- wurtzite GaN (space group P63mc), Hg on Ga's site, charge +1, spin 1, about Cs symmetry, nucleus: Hg with 4 N at 2.12 to 2.29 Å, part of the defect, 2.28 Å from the atom with the most spin: DD-PBE0 on HSE06 geometries (remark: the isotropic part lacks core polarization) isotropic ¹⁹⁹Hg hyperfine coupling a -1286 MHz, anisotropic ¹⁹⁹Hg hyperfine constant b (A∥ = a + 2b) -36.7 MHz
- 4H-silicon carbide (space group P63mc, no. 186), Hg-for-Si substitution (Hg(Si)), 4H polytype, charge 0, spin 1, on the hexagonal site of Si, about Cs symmetry, nucleus: Hg with 4 C at 2.12 to 2.21 Å, part of the defect, 2.21 Å from the atom with the most spin: DFT-HSE06 (remark: the isotropic part lacks core polarization) isotropic ¹⁹⁹Hg hyperfine coupling a -976 MHz, anisotropic ¹⁹⁹Hg hyperfine constant b (A∥ = a + 2b) -95.1 MHz